Calculated properties

wurtzite-derived BeN2Si, (001)-plane biaxial strain: +1.5% | HSE06 | effective mass of electrons: 0.46 m_0
Ga3N2Sb (space group R32, no. 155) | HSE12s | effective mass of electrons: 0.53 m_0
KS2Y (space group R-3m, no. 166) | PBEsol | effective mass of electrons: 0.54 m_0
MgCd3SeTe3 (space group P3m1) | SCAN | effective mass of electrons: 0.12 m_0
C20H8N2S4 (space group P21), at 6 GPa | HSE12 | effective mass of electrons: 4.84 m_0
ClLuSe (space group Pmmn, no. 59) | r2SCAN+D3(BJ) (remark: doubtful) | effective mass of electrons: 1.44 m_0
Ag2CdSe3SiTe (space group Cm, no. 8), under 0.5 GPa pressure | HSE06 | effective mass of electrons: 0.13 m_0
Na2S2Sr (space group P-3m1, no. 164) | MS0 | effective mass of electrons: 0.32 m_0
Hf2N2Se (space group P63/mmc, no. 194), (0001)-plane biaxial strain: +0.8% | MS0 | effective mass of electrons: 0.43 m_0
davemaoite (CaO3Si) (space group Pm-3m, no. 221), under uniaxial strain of -4.5% in the [001] direction | TASK | effective mass of electrons: 0.66 m_0
Al3GaO4 (space group C2, no. 5), (001)-plane biaxial strain: +2% | vdW-DF3-opt2 (remark: doubtful) | effective mass of electrons: 0.94 m_0
Al2In3P5 (space group R3m, no. 160), (11-20)-plane biaxial strain: -1% | PBEsol | effective mass of electrons: 0.38 m_0
O2Si (space group P6322, no. 182), under uniaxial strain of -1% in the [1-100] direction | r²SCAN | effective mass of electrons: 0.57 m_0 [experimental value: O2Si (amorphous): electron mass = 0.5 m_e (film, tunnelling effective mass, thermally grown thin oxide, Fowler-Nordheim tunnelling)]
CuF2LiPb2S2 (space group P-4m2, no. 115), (001)-plane biaxial strain: -3.6% | r²SCAN | effective mass of electrons: 0.32 m_0
WO3 (space group P-421m), +1.5% biaxial strain in the (110) plane, other dimensions held | LAK (remark: doubtful) | effective mass of electrons: 0.41 m_0 [experimental value: unstrained WO3 (P21/c): electron mass = 0.9 m_e (298 K, approximate value)]
Cd3Zn3S4Se2 (space group C2/m), on the lattice of Cd3Sn3S4Se2 | PBEsol (remark: doubtful: the gap is so narrow that the bands may be inverted) | effective mass of electrons: 0.11 m_0
LiNbO3-type MgTiO3 (space group R3c) | r²SCAN (remark: doubtful) | effective mass of electrons: 1.93 m_0
MgPb2SeTe2 (space group I4/mmm, no. 139) | PBEsol | effective mass of electrons: 0.18 m_0
AlAsSSi (space group P3m1, no. 156), (0001)-plane biaxial strain: -1% | rMGGAC | effective mass of electrons: 0.60 m_0
MgZn5Se6 (space group P3m1), on the lattice of MgZn5S6 | GLLB-SC | effective mass of electrons: 0.16 m_0
Na2SbTe4Y (space group P2/m, no. 10) | vdW-DF-C09 | effective mass of electrons: 0.18 m_0
Ag5Cl4F (space group I4/mmm, no. 139) | WC | effective mass of electrons: 0.29 m_0
N3Sr3V (space group Cmcm, no. 63) | BLYP | effective mass of electrons: 1.04 m_0
Ga2SSe (space group R3m, no. 160), (0001)-plane biaxial strain: -1% | rev-vdW-DF2 (remark: doubtful) | effective mass of electrons: 0.15 m_0